Calculated properties

compound  system  theory  remark  result
elementary step CH3CH2CH3* → CH3CH2CH2* + H* on D0₂₃-type ZrAl3(110) with Al termination  -  optB88-vdW//rev-vdW-DF2  the same calculation in rev-vdW-DF2 missed its lab check  forward barrier Ea,fwd, referenced to the adsorbed reactant 1.41 eV; TS energy vs. gas-phase reactant 1.06 eV
non-crystalline In-Ga oxide of metal composition In:Ga = 1:2  O atom (neighbours Ga at 1.86 Å (which has 4 O), Ga at 1.87 Å (5 O), Ga at 1.91 Å (4 O); 3.06 Å from the defect) at an O vacancy (charge +2; the missing O was bonded to 2 Ga; nearest metals Ga at 1.9 Å, Ga at 2.7 Å, Ga at 2.8 Å, In at 2.8 Å and Ga at 3.1 Å), broadening width 1 eV, energies corrected to reproduce the experimental peak in ZnO  r2SCAN with half a core hole  such values missed their lab check; a learned potential made the glass  leading-edge position of the O K-edge XAS at σ_abs = 0.25 Mb 533.21 eV; centroid energy of the O K-edge absorption spectrum between 528 and 548 eV 539.52 eV; position of the 1st of 3 absorption peaks at the O K edge 536.1 eV; energy of the 2nd of 3 peaks in the O K-edge XANES 538.6 eV; photon energy at the 3rd of 3 O K-edge absorption maxima 541.0 eV